[LAK on r²SCAN geometries] InGaZnO₄ in the amorphous state, O atom (bonded to 1 In, 1 Ga and 2 Zn; 2.98 Å from the defect) at an O vacancy holding one H (charge +1; as H on metal; the missing O was bonded to 2 Ga and 1 Zn; nearest metals Ga at 1.8 Å, Zn at 2.0 Å, Ga at 2.8 Å, In at 2.9 Å and In at 3.4 Å) (remark: such values missed their lab check; a learned potential made the glass; includes a lasting rearrangement of the glass): C_Q (e²qQ/h) of ¹⁷O = -3.25 MHz